crystal  symmetry  case  method  remark  result
W3MoO12  Pmm2  Nb substituting for W (site 1 of 2), 1 in 6  DFT (PBE)  -  lattice parameter a 5.370 Å; b 10.73 Å; lattice constant c 4.044 Å; doped-site bond distance d_avg, averaged over the 5 nearest neighbours 1.940 Å; relative change in mean atomic volume 1.202 %
NbTaHfC3  Imm2, orthorhombic  -  PET-OMat-S (machine-learned potential)  -  lowest optical phonon frequency at Γ (imaginary shown as negative) 130.8 cm^-1
GaInSeTe  R3m, rhombohedral  iodine substitutional on selenium, under +1% of biaxial strain in the (0001) plane (on the ordered crystal's own axes), 1 in 7  SevenNet-0+D3(BJ) (machine-learned potential)  -  substitution energy E_sub -0.18 eV
tungsten digermanide (WGe2)  I4/mmm, tetragonal  (100) slab, 6.6 Å film  DFT (PBEsol)  -  surface energy γ 2.26 J m⁻²
Cu2As(100) slab  P4/nmm, tetragonal  5.6 Å film  DFT (r2SCAN)  -  surface energy γ 0.93 J m⁻²
titanium nitride (TiN)  -  (001) slab, 12.7 Å film  DFT (PBEsol)  doubtful: it includes the strain energy of another functional's geometry  surface energy γ 1.51 J m⁻²
Li2GaInO4  C2221  -  AM05  -  electron effective mass m* 0.39 m_0
TaNb2TiSi4  Pmm2, orthorhombic  neutral titanium vacancy, 32-atom cell  optB88-vdW  -  density of states N(E) averaged over approximately EF ± 0.4 eV 0.492 states/eV per atom